crystal & symmetry & functional & result \\
\hline
Cu$_7$Co & Fm$\bar{3}$m, no. 225 & r²SCAN & ε″ (interband, 0.5 eV) 151; ε″ (interband, 0.75 eV) 70; ε″ (interband, 1 eV) 36; ε″ (interband, 1.25 eV) 30; ε″ (interband, 1.5 eV) 18; ε″ (interband, 2 eV) 12 \\
Co$_7$Mn$_9$ & Pm$\bar{3}$m, no. 221 & r²SCAN & ε″ (interband, 0.5 eV) 45; ε″ (interband, 0.75 eV) 40; ε″ (interband, 1 eV) 31; ε″ (interband, 1.25 eV) 27; ε″ (interband, 1.5 eV) 24; ε″ (interband, 2 eV) 19 \\
InCuYLi & F$\bar{4}$3m, no. 216 & r²SCAN & ε″ (interband, 0.5 eV) 0.41; ε″ (interband, 0.75 eV) 20; ε″ (interband, 1 eV) 34; ε″ (interband, 1.25 eV) 27; ε″ (interband, 1.5 eV) 21; ε″ (interband, 2 eV) 15 \\
Zn$_5$Cu$_4$Sr$_2$ & C2/m, no. 12 & r²SCAN & ε″ (interband, 3 eV) 5.5; ε″ (interband, 5 eV) 3.8 \\
InPtZr$_2$ & P4/mmm, no. 123 & r²SCAN & ε″ (interband, 3 eV) 12; ε″ (interband, 5 eV) 12 \\
Ti$_3$S$_4$ & P6$_3$/m, no. 176 & r²SCAN & ε″ (interband, 3 eV) 4.8; ε″ (interband, 5 eV) 6.7 \\
Al$_2$IrRhCo$_2$Mn$_2$ & P$\bar{4}$m2, no. 115 & r²SCAN & ε″ (interband, 3 eV) 21; ε″ (interband, 5 eV) 9.1 \\
PtMgSe$_2$ & Immm, no. 71 & r²SCAN+rVV10 & ε″ (interband, 0.5 eV) 0.00; ε″ (interband, 0.75 eV) 0.00; ε″ (interband, 1 eV) 0.26; ε″ (interband, 1.25 eV) 2.4; ε″ (interband, 1.5 eV) 2.2; ε″ (interband, 2 eV) 2.5 \\
Fe$_3$MnSr$_4$O$_{12}$ & Im$\bar{3}$m, no. 229 & r²SCAN+U & ε″ (interband, 3 eV) 8.7; ε″ (interband, 5 eV) 1.9 \\
RhZr$_4$Si & I422, no. 97 & r²SCAN & ε″ (interband, 0.5 eV) 107; ε″ (interband, 0.75 eV) 67; ε″ (interband, 1 eV) 51; ε″ (interband, 1.25 eV) 42; ε″ (interband, 1.5 eV) 37; ε″ (interband, 2 eV) 19 \\
In$_3$Mg$_6$Ba$_2$ & P$\bar{6}$2m, no. 189 & r²SCAN & ε″ (interband, 0.5 eV) 77; ε″ (interband, 0.75 eV) 46; ε″ (interband, 1 eV) 24; ε″ (interband, 1.25 eV) 23; ε″ (interband, 1.5 eV) 18; ε″ (interband, 2 eV) 14 \\
Sn$_2$Ga$_2$In & P4/mbm, no. 127 & r²SCAN & ε″ (interband, 0.5 eV) 173; ε″ (interband, 0.75 eV) 85; ε″ (interband, 1 eV) 75; ε″ (interband, 1.25 eV) 70; ε″ (interband, 1.5 eV) 53; ε″ (interband, 2 eV) 24 \\
GaIn$_5$Mg & P4/mmm, no. 123 & r²SCAN & ε″ (interband, 3 eV) 6.3; ε″ (interband, 5 eV) 1.3 \\
AgLa$_2$Si & Amm2, no. 38 & r²SCAN & ε″ (interband, 3 eV) 8.8; ε″ (interband, 5 eV) 8.2 \\
AlGa$_2$Au$_4$Ba & R$\bar{3}$m, no. 166 & r²SCAN & ε″ (interband, 3 eV) 12; ε″ (interband, 5 eV) 3.4 \\
Ru$_6$Nb$_5$Ta & Immm, no. 71 & r²SCAN & ε″ (interband, 0.5 eV) 61; ε″ (interband, 0.75 eV) 38; ε″ (interband, 1 eV) 40; ε″ (interband, 1.25 eV) 39; ε″ (interband, 1.5 eV) 37; ε″ (interband, 2 eV) 34 \\
ZnHf & Cmcm, no. 63 & r²SCAN & ε″ (interband, 0.5 eV) 38; ε″ (interband, 0.75 eV) 33; ε″ (interband, 1 eV) 25; ε″ (interband, 1.25 eV) 19; ε″ (interband, 1.5 eV) 18; ε″ (interband, 2 eV) 11 \\
Zn$_2$Pd$_2$Mg & C2/m, no. 12 & r²SCAN & ε″ (interband, 3 eV) 6.9; ε″ (interband, 5 eV) 5.8 \\
RuNiCoW & Pmmm, no. 47 & r²SCAN & ε″ (interband, 3 eV) 28; ε″ (interband, 5 eV) 9.3 \\
Ga$_4$IrNi$_3$La$_2$ & P$\bar{4}$m2, no. 115 & r²SCAN & ε″ (interband, 0.5 eV) 79; ε″ (interband, 0.75 eV) 58; ε″ (interband, 1 eV) 42; ε″ (interband, 1.25 eV) 24; ε″ (interband, 1.5 eV) 18; ε″ (interband, 2 eV) 21 \\
TaTi$_3$ & Cmcm, no. 63 & r²SCAN & ε″ (interband, 0.5 eV) 46; ε″ (interband, 0.75 eV) 37; ε″ (interband, 1 eV) 35; ε″ (interband, 1.25 eV) 29; ε″ (interband, 1.5 eV) 25; ε″ (interband, 2 eV) 27 \\
ScRuGa5 & P4/mmm & r²SCAN & ε″ (interband, 3 eV) 17; ε″ (interband, 5 eV) 9.5 \\
AuTa$_4$C$_2$P & P$\bar{6}$m2, no. 187 & r²SCAN & ε″ (interband, 0.5 eV) 38; ε″ (interband, 0.75 eV) 34; ε″ (interband, 1 eV) 43; ε″ (interband, 1.25 eV) 43; ε″ (interband, 1.5 eV) 33; ε″ (interband, 2 eV) 21 \\
InCa & Pm$\bar{3}$m, no. 221 & r²SCAN & ε″ (interband, 3 eV) 8.3; ε″ (interband, 5 eV) 5.6 \\